Calculated properties

O-site Cl dopant in amorphous InGaZnO (In/Ga/Zn = 2/1/2) / HSE06 (relaxed in HSE06) (remark: a learned potential made the glass; not checked against measurements; a lower hop is often missed; one hop doesn't show how mobile it is; the sites that gave a value needn't be typical) / site-to-site σ of the lowest single-hop barrier, Cl moving in charge state +1: 0.53 eV
F on O's site in amorphous In-Ga-Zn oxide (In:Ga:Zn = 3:1:1) / DFT (r2SCAN) (remark: a learned potential made the glass; not checked against measurements; a lower hop is often missed; one hop doesn't show how mobile it is) / site-to-site σ of the lowest single-hop barrier, F moving in charge state +1: 0.67 eV
oxygen vacancy in amorphous indium–zinc oxide (In:Zn atomic ratio 2:1) / hybrid DFT (HSE06) (remark: a learned potential made the glass; not checked against measurements) / standard deviation among sites of the lowest single-hop migration barrier of the vacancy, charge state +2: 0.23 eV
interstitial H in amorphous In-Sn-Zn-O with an In:Sn:Zn atomic ratio of 4:1:1 / HSE06 (relaxed in HSE06) (remark: a learned potential made the glass; not checked against measurements; in r2SCAN it would probably ionise first at some sites; a larger cell would probably lower r2SCAN's barrier at some sites) / lowest single-hop barrier, standard deviation over sites (q = -1, H moves among the metals): 0.29 eV
H at an O vacancy site in amorphous In Ga oxide with In and Ga in the atomic ratio 2:1 / hybrid DFT (HSE06) (remark: a learned potential made the glass; not checked against measurements; in r2SCAN it would probably ionise first at some sites) / site-to-site standard deviation of the minimum single-hop barrier from metal-bound H to a hydroxyl, q = +1: 0.40 eV